First-principles data

Crystal & Symmetry & Method & Result \\
\hline
Fe6Ga & R-3m & DFT-PBEsol & ωp for majority-spin electrons 3.3 eV; majority-spin density of states at the Fermi level 0.64 per eV per atom; majority-spin electron–phonon coupling constant λ 0.37; electron–phonon transport coupling constant λtr for majority-spin carriers 0.35; minority-spin plasma energy 2.0 eV; minority-spin density of states at the Fermi level 0.38 per eV per atom \\
Cu3Au-type ZrIr3 & - & DFT-r2SCAN & unscreened plasma energy ħω_pl 6.3 eV; rms Fermi velocity 0.64 ×10⁶ m/s; density of states at the Fermi level for both spins 0.58 per eV per atom; total e–ph coupling constant 0.32; transport e-ph coupling strength (λtr) 0.32; phonon energy at which the cumulative transport electron-phonon coupling reaches half its total 17 meV \\